First-principles data

When tetragonal SnYAs2 (P4/mmm) is calculated with DFT (LDA) (remark: doubtful), the electronic density of states near the Fermi level (within about 0.4 eV) is 0.331 states/eV per atom.

We ran HSE06+D3(BJ) on trigonal Mo3NbSe7Te (P3m1) (pressurized to 4.5 GPa) and found that its electronic density of states near the Fermi level (within about 0.4 eV) is 0.190 states/eV per atom.

We ran vdW-DF-cx on triclinic InPd2 (P-1) and found that its electronic density of states near the Fermi level (within about 0.4 eV) is 0.330 states/eV per atom.

When hexagonal BiCa (P6_3/mmc) is calculated with hybrid DFT (HSE06), the electronic density of states near the Fermi level (within about 0.4 eV) is 0.241 states/eV per atom.

We ran DFT-PBEsol on monoclinic MoHf3Si2 (P2/m) (remark: doubtful: the average over energy may be far from the value at the Fermi level itself, and can even change the other way) and found that its electronic density of states near the Fermi level (within about 0.4 eV) is 0.568 states/eV per atom.

When tetragonal Ni4AuPdRh2Ge4 (I4mm) ((001) plane strained biaxially by +1.6%) is calculated with BLYP, the electronic density of states near the Fermi level (within about 0.4 eV) is 0.352 states/eV per atom.

We ran rev-vdW-DF2 on Sc2TiIr3 (P2/m) and found that its electronic density of states near the Fermi level (within about 0.4 eV) is 0.593 states/eV per atom.

When cubic SnAuSb (P2_13) is calculated with OFR2 (remark: doubtful), the electronic density of states near the Fermi level (within about 0.4 eV) is 0.395 states/eV per atom.